RuFeV2 (space group P4/mmm, no. 123), 1 + 1 superlattice | RPA@PBEsol (remark: doubtful: it includes the strain energy of another functional's geometry) | formation energy -0.18 eV atom⁻¹
Co2V2Se3S3 (space group Pm), 1 + 1 superlattice | optPBE-vdW | formation energy -0.67 eV atom⁻¹